{"compound": "SrAgAuSiTe3Se", "space_group": "P1", "method": "DFT (LDA)", "remark": "doubtful: it includes the strain energy of another functional's geometry", "energy of mixing from SrAg2SiTe3Se and SrAu2SiTe3Se in the P1 structure [meV/atom]": -8.421}